Calculated properties

## first transition state in the aqueous oxidation of the Si-H bond of Si(OH)3-H by H2O2 with NH3, 3 further explicit waters, etchant at 1 mol/L, its parts already together, multistep oxidation; at this point: Si-O forms
ωB97M-V/SMD//B3LYP-D4 results
Si-H Wiberg bond order (bond to the leaving group): 0.81
IAO partial charge of the central Si: 1.67 e
leaving-hydrogen IAO charge: -0.25 e
Wiberg bond index of the forming Si–O bond: 0.16

## the first intermediate in the aqueous cleavage of the Si-H bond of SiH(GeH3)2-H (a cluster model of SiGe) by water (helped by NH3), 3 further explicit waters, etchant at 1 mol/L, associative path; at this point: adduct
ωB97M-V/SMD//B3LYP-D4 results
Si-H Wiberg bond order (bond to the leaving group): 0.90
IAO partial charge of the central Si: 0.65 e
leaving-hydrogen IAO charge: -0.17 e
WBI(Si–O, new bond): 0.44

## second transition state in the aqueous oxidation of the Si-H bond of SiH(SiH3)(OH)-H (a cluster model of silicon) by peracetic acid, 3 further explicit waters, etchant at 1 mol/L, multistep oxidation; at this point: 2 H transfers
ωB97M-V/SMD//B3LYP-D4 results
Si-H Wiberg bond order (bond to the leaving group): 0.88
IAO partial charge of the central Si: 0.88 e
leaving-hydrogen IAO charge: -0.19 e

## second transition state in the aqueous cleavage of the Si-H bond of SiH2(GeH3)-H (a cluster model of SiGe) by NH2O⁻, 3 further explicit waters, etchant at 1 mol/L, associative path; at this point: Si-H breaks and H transfer
ωB97M-V/SMD//B3LYP-D4 results
Si-H Wiberg bond order (bond to the leaving group): 0.19
IAO partial charge of the central Si: 0.79 e
leaving-hydrogen IAO charge: -0.27 e